At the HSE06 ΔSCF on r2SCAN+rVV10 geometries level, a C atom (in C12H31AlN3; bonded to 2 H, N and C; C-N 1.51 Å, C-C 1.51 Å; one of 2 alike) of reacted Al(NEt2)3 (turned into C12H31AlN3 (with H from the slab, on O)) on α-cristobalite SiO2(101) surface with 4.9 single silanol groups per nm² (adsorbate coverage of 0.61 per nm²) (remark: its lab check passed, but had no case like this; other products may be lower) shows a BE(C 1s) relative to E_vac of the surface prior to adsorption (single-line experimental calibration) of 291.69 eV.